First-principles data

triclinic ordered Ga0.5Al1.5Te3 [#1] by r2SCAN+rVV10 → density 4.81 g/cm³, formation energy with respect to competing phases 2 meV per atom, cohesive energy per atom 3.42 eV per atom
scandium aluminate perovskite [#62], V_Sc⁰ by DFT (r2SCAN) → vacancy-induced change in total magnetic moment 3 μB
tetragonal Y3N5 [#123] by DFT (r2SCAN) → density 4.27 g/cm³, formation energy with respect to competing phases 156 meV per atom, cohesive energy per atom 5.86 eV per atom, electronic density of states at the Fermi level N(EF) 0.03 per eV per atom
Fe2CoSn [Cmcm], (110) surface by DFT (r2SCAN) → surface formation energy 1.1 J/m^2
tetragonal ordered Ba0.5Sr0.5CN2 [#125] by an estimate of Ce³⁺'s light (r2SCAN+U ΔSCF and a learned potential's force constants) → Ce(III) luminescence Stokes shift (est.) 0.34 eV, est. emission FWHM per band (Ce³⁺ doublet, 300 K) 232 meV
trigonal Sr3Pr4O9 [#164] by r2SCANh → formation energy per atom -3.3 eV per atom
Lu4Sc4GaAl7O24 [P-1] by hybrid DFT (HSE06) → high-frequency dielectric constant 3.82, lowest optical phonon frequency at Γ 86 cm^-1, highest optical phonon frequency for q → 0 including the nonanalytic term 796 cm^-1
MnAl2O5 [C2/c], (001) surface by DFT (r2SCAN) → surface formation energy 1.8 J/m^2
tetragonal cadmium stannate [#91] by DFT (r2SCAN) (remark: no self-trapped carrier was found) → electron self-trapping energy 0.00 eV
Ca2PdAu [Amm2], (001) surface, sites: 2 by the study of adsorption in the RPA (on RPBE's orbitals and structures) → E(top) − E(best other site) for H in the RPA -0.20 eV, RPA energy of atop CO relative to its most stable non-atop site 0.14 eV
L12 Pt3In by DFT (r2SCAN) → magnetic moment per atom 0.0 μB/atom
Pb2LuTaO6 [R3] by r2SCAN+rVV10 → bulk modulus 120 GPa
CuV2O6 [I-42d], (110) surface by DFT (r2SCAN) → surface formation energy 0.4 J/m^2
monoclinic GaAlS3 [#9] by r2SCAN+rVV10 → calculated energy gap 2.8 eV
rhombohedral V6O7 [#148] by DFT (r2SCAN) → weighted surface energy of the Wulff shape 1.45 J/m^2, relative area of the most exposed facet family in the Wulff construction 73 %, flatness of the equilibrium crystal habit 1, Wulff shape elongation 1.09, equilibrium crystal shape (ECS) sphericity Ψ 0.87, ΔEf (5 nm particle) -2.299 eV per atom
Ba8Sb5I [I-4] by r2SCAN+rVV10 → formation energy per atom -1.5 eV per atom